DFT results

According to r2SCANh, Na₃Al₃P₄ in P4̄3m has a calculated smallest direct gap of 1.50 eV, a density ρ of 2.20 g/cc and an energy relative to competing phases of 390 meV/atom.
At the r²SCAN level, GdPt₂B in P6₂22 shows a density ρ of 14.01 g/cc, an energy relative to competing phases of -65 meV/atom, a cohesive energy of 6.44 eV atom⁻¹ and a density of states at the Fermi energy of 0.14 per eV per atom.
According to HSE06, Cu₃ScS₃ in R3̄ has a calculated energy gap of 1.94 eV. Experimentally, Cu3ScS3 (trigonal, P-3) has a band gap of 1.86 eV (thermal gap from conductivity).
According to r²SCAN, V2Mo3Zn8Al7 in I4/mmm has a density ρ of 6.43 g/cc, an energy relative to competing phases of 21 meV/atom, a cohesive energy of 3.38 eV atom⁻¹ and a density of states at the Fermi energy of 0.20 per eV per atom.
According to r2SCAN, on the structure from HSE06, pyrargyrite (Ag₃SbS₃) in R3c has an ε∞ (r2SCAN) of 7.28.
According to r²SCAN, NaRa₂IO₆ in P6₃/mmc has a cell volume per atom of 19.1 Å3/atom.
At the r2SCAN with spin-orbit coupling level, Ca₃PbSe₄ in Pm3̄m shows a spin splitting at the top of the valence band with the r2SCAN meta-GGA of 0.000 meV, a Rashba parameter at the VBM (r2SCAN) of 0.00 eV Å, a CBM spin splitting (r2SCAN) of 0.000 meV, a Rashba parameter at the conduction band minimum (r2SCAN) of 0.00 eV Å and a valley splitting at the valence band maximum (r2SCAN) of 0.000 meV.
At the HSE06 level, LiCoAsO₄ in P2₁/c shows a calculated energy gap of 4.12 eV.
According to r2SCAN+U, LiFeTiO₄ in Cm has an energy relative to competing phases of 35 meV/atom.
According to r²SCAN, Nb₂Ir₅Pd in P4/mmm has a density ρ of 17.48 g/cc, an energy relative to competing phases of 44 meV/atom, a cohesive energy of 7.17 eV atom⁻¹ and a density of states at the Fermi energy of 0.38 per eV per atom.
According to PBE, LaCd₂ in P6/mmm has a density ρ of 7.41 g/cc, an energy relative to competing phases of -48 meV/atom, a cohesive energy of 2.29 eV atom⁻¹ and a density of states at the Fermi energy of 0.81 per eV per atom.
At the r2SCAN+rVV10 level, RbMgBr₃ in P6₃/mmc shows a cell volume per atom of 30.4 Å3/atom.
At the r2SCAN+U level, monoclinic Li₃Co₂SbO₆ shows a formation energy of -1.83 eV atom⁻¹.
According to r²SCAN, Mg₂Rh₅H₁₁ in I4̄m2 has a calculated energy gap of 0.00 eV.
According to r2SCAN+rVV10, RbF3 in R-3m has a formation energy of -1.62 eV atom⁻¹.
According to r²SCAN, Sc₂MgGe₂ in P4/mbm has a rigidity modulus of 67.4 GPa and a Young's modulus of elasticity of 160 GPa.